Calculations on O2 adsorbed on Ni/Si-terminated NiSi(111) with rev-vdW-DF2 (remark: this method missed its lab check) yield an adsorption energy (negative if bound) of -3.15 eV and a formation energy (against H2O(g) and H2(g)) of 1.70 eV.

Calculations on AlMe2Cl adsorbed on bare Ni(100) (coverage 1.04 per nm², intact) with vdW-DF2 (remark: the same calculation in r2SCAN+rVV10 missed its lab check; counts from the monomer, though the vapour can be largely dimers; at best metastable, as a reacted form is lower in r2SCAN+rVV10) yield an adsorption energy (negative if bound) of -0.65 eV.

With RPBE//rev-vdW-DF2, we obtain for (CH3)2NNH2 on Hf/N-terminated HfN(100) (remark: the same calculation in rev-vdW-DF2 missed its lab check; the program warned about an electronic state) an adsorption energy (negative if bound) of -0.29 eV and a formation energy (against CH4(g), NH3(g) and H2(g)) of 3.63 eV.

Calculations on BH2F adsorbed on Mo(110) with rev-vdW-DF2 (remark: this method missed its lab check) yield an adsorption energy (negative if bound) of -2.05 eV and a formation energy (against BH3(g), HF(g) and H2(g)) of -3.48 eV.

Calculations on SiHCl3 adsorbate on non-crystalline Al2O3 with an areal density of 7.2 OH groups per nm² (non-dissociative adsorption, θ = 0.90 nm⁻²) with rev-vdW-DF2//r2SCAN+rVV10 (remark: not checked against measurements; one small patch, and a learned potential made the glass; the surface is metastable, as it has a lower form; at best metastable, as a reacted form is lower in r2SCAN+rVV10; a bond of the surface opens) yield an adsorption energy (negative if bound) of -0.85 eV.

With HSE06-D3//r2SCAN+rVV10, we obtain for MeCHO adsorbed on α-cristobalite SiO2(101) with 4.9 single silanols per nm² (coverage 0.61 per nm², intact) (remark: the same calculation in r2SCAN+rVV10 missed its lab check; at best metastable, as a reacted form is lower in r2SCAN+rVV10) an adsorption energy (negative if bound) of -0.74 eV.

With RPBE//rev-vdW-DF2, we obtain for an atom of iodine bound to the Si-terminated (112) face of tetragonal MoSi2 already covered with 7.3 extra silicon atoms per square nanometer (simulation cell of 1.24 nm² in the surface plane) (remark: the same calculation in rev-vdW-DF2 missed its lab check on clean surfaces; the surface itself rearranges; the layer rearranges into a lower form than its reference; the search may have missed a lower arrangement of the layer) an adsorption energy (negative if bound) of -2.10 eV and a change in adsorption energy from the clean surface (positive if weaker) of 0.22 eV.

Calculations on SiH2I2 on a Ge(100)-(2×1) slab whose dimer atoms each carry one H (non-dissociative adsorption, θ = 0.78 nm⁻²) with ωB97M-V//r2SCAN+rVV10 (remark: not checked against measurements) yield an adsorption energy (negative if bound) of -0.55 eV.